trigonal In2Al6P5As3 [P3m1, no. 156], neutral missing In atom (next to 4 P), 64-atom cell, from the pure elements
functional: optB86b-vdW
remark: doubtful: it includes the strain energy of another functional's geometry
formation energy: 3.33 eV

ScZr2Zn6, (10-10) film, about 13 Å thick ({11-20} on the underlying hexagonal axes), with In for the outermost Zn
functional: DFT (PBEsol)
work function: 4.46 eV

anti-CdI2-type Ti2O, substitutional Au on the Ti site, 25% Au
functional: DFT (LDA)
density of states within about 0.4 eV of the Fermi level: 0.638 states/eV per atom

tetragonal Nb2Pd [I4/mcm, no. 140], (101) slab, 7.9 Å film
functional: PET-MAD-S 1.6 (machine-learned potential)
surface energy: 2.25 J/m2

tetragonal Sc2Ir5P2 [P4/mmm, no. 123], substitutional Pt on the Ir site (14-fold site), 1 in 20
functional: hybrid DFT (HSE06)
substitution energy: -0.74 eV

Fe2O3, (100) film, about 10 Å thick, with Al for the outermost Fe
functional: hybrid DFT (HSE06)
largest spin moment on one atom: 0.965 μB

cubic HfFePtAl [F-43m, no. 216], (110) slab, 6.6 Å film
functional: DFT (r2SCAN)
surface energy: 1.79 J/m2

AlGeTe3 [P-31m], sheet, 2 layers
functional: rVV10
cleavage energy: 0.34 J/m2

Mn4Pd8MgInBi2 [C2/m]
functional: DFT (r2SCAN)
magnetic moment: 1.14 μB/atom

hexagonal TaRuGe [P-6m2, no. 187], (11-20) slab, 8.5 Å film
functional: r²SCAN+rVV10
density of states within about 0.2 eV of the Fermi level: 0.821 states/eV per atom

rhombohedral Zr2Ti2CrN5 [R3m, no. 160], neutral missing Zr atom (site 2 of 2), 40-atom cell
functional: DFT (PBEsol)
remark: doubtful
net spin moment of the cell: 8.386 μB

cubic Cs2SiH6 [Fm-3m, no. 225], (110) slab, 11.8 Å film
functional: N12
electron affinity: 1.66 eV

tetragonal Sc2RuZn2 [I4/mmm, no. 139], (110) slab, 4.5 Å film
functional: BEEF-vdW
computed band gap: 0.00 eV

MgHg2Zn5S8 [P3m1], neutral S vacancy (site 8 of 8), 48-atom cell
functional: hybrid DFT (HSE06)
computed widest gap near the Fermi level: 1.818 eV
computed gap between filled and empty levels: 1.818 eV

MoW2Ni3P3 [Amm2]
functional: DFT (r2SCAN)
density: 11.13 g/cm³
mean distance to the nearest neighbour: 2.287 Å
lattice constant a: 3.755 Å
lattice constant b: 10.07 Å
lattice constant c: 5.779 Å
mean distance from W to its 15 nearest neighbours: 2.759 Å

MgLaCu2Ga2 [P-3m1]
functional: HISS
density of states within about 0.2 eV of the Fermi level: 0.449 states/eV per atom